Calculated properties

gas-phase ion-pair formation e⁻ + ZnCl2(SMe2) → ZnCl2⁻ + Me2S⁺ + e⁻ by PBE0-D3(BJ)//ωB97X-D3(BJ) (remark: not checked against measurements) → thermodynamic threshold energy at 0 K 8.11 eV
gas-phase negative ion formation via e⁻ + WI2 → WI⁻ + I by ωB97M-V//ωB97X-D3(BJ) (remark: not checked against measurements; includes a large, rough spin-orbit shift; a ground state's spin is unsure) → thermodynamic threshold energy at 0 K 1.31 eV
gas-phase dissociative ionization e⁻ + Zr(vinyl)Cl3 → ZrCl3 + C2H3⁺ + 2 e⁻ by r2SCAN-D4//ωB97X-D3(BJ) (remark: not checked against measurements) → thermodynamic threshold energy at 0 K 11.98 eV
gas-phase dissociative attachment (e + CF3CH2OCF2CHF2 → CF3CH2⁻ + CHF2CF2O), parent molecule: 1,1,2,2-tetrafluoroethyl 2,2,2-trifluoroethyl ether by PBE0-D3(BJ)//ωB97X-D3(BJ) (remark: not checked against measurements) → thermodynamic threshold energy at 0 K 2.39 eV
gas-phase ion-pair formation e⁻ + WCl5(OiPr) → WCl4(OiPr)⁺ + Cl⁻ + e⁻ by PBE0-D3(BJ)//ωB97X-D3(BJ) (remark: not checked against measurements) → thermodynamic threshold energy at 0 K 6.61 eV
dissociation of an isolated GeO2 molecule into GeO and O⁻ upon capture of a free electron by ωB97M-V//ωB97X-D3(BJ) (remark: not checked against measurements) → thermodynamic threshold energy at 0 K 1.32 eV
the gas-phase dissociative electron attachment e⁻ + MgCp2 → MgCp + Cp⁻ by ωB97M-V//ωB97X-D3(BJ) (remark: not checked against measurements) → thermodynamic threshold energy at 0 K 1.74 eV
gas-phase dissociative electron attachment e⁻ + GeMeBr → GeBr + CH3⁻ by CCSD(T)//ωB97X-D3(BJ) (remark: not checked against measurements) → thermodynamic threshold energy at 0 K 2.62 eV
In⁻ formation from gaseous In(OH) by electron attachment with loss of neutral OH by B2GP-PLYP-D3(BJ)//ωB97X-D3(BJ) (remark: not checked against measurements; an atom's spin-orbit lowering may be too small) → thermodynamic threshold energy at 0 K 3.80 eV
the gas-phase dissociative ionization e⁻ + TeHI → TeI⁺ + H + 2 e⁻ by CCSD(T)//ωB97X-D3(BJ) (remark: not checked against measurements) → thermodynamic threshold energy at 0 K 10.90 eV
the gas-phase dissociative electron attachment e⁻ + CHFCl2 → CHFCl⁻ + Cl by PBE0-D3(BJ)//ωB97X-D3(BJ) (remark: not checked against measurements) → thermodynamic threshold energy at 0 K 2.43 eV
gas-phase dissociative electron attachment e⁻ + pyrazine → C4H3N2⁻ (SMILES [c]1cnccn1) + H by CCSD(T)//ωB97X-D3(BJ) (remark: not checked against measurements) → thermodynamic threshold energy at 0 K 3.32 eV
the gas-phase dissociative electron attachment e⁻ + HfI3 → HfI2⁻ + I by CCSD(T)//ωB97X-D3(BJ) (remark: not checked against measurements; includes a large, rough spin-orbit shift) → thermodynamic threshold energy at 0 K 2.09 eV
the gas-phase dissociative ionization e⁻ + ZrOCl → ZrCl + O⁺ + 2 e⁻ by CCSD(T)//ωB97X-D3(BJ) (remark: not checked against measurements; a large triples correction; a ground state's spin is unsure) → thermodynamic threshold energy at 0 K 21.59 eV
dissociation of an isolated (SiCl3)2O molecule into SiCl3OSiCl2 and Cl⁻ upon capture of a free electron, parent molecule: hexachlorodisiloxane by PBE0-D3(BJ)//ωB97X-D3(BJ) (remark: not checked against measurements) → thermodynamic threshold energy at 0 K 1.17 eV
reaction NiI(NH2)(g) + e⁻ → NiI(g) + NH2⁺(g) + 2e⁻ by PBE0-D3(BJ)//ωB97X-D3(BJ) (remark: not checked against measurements) → thermodynamic threshold energy at 0 K 14.00 eV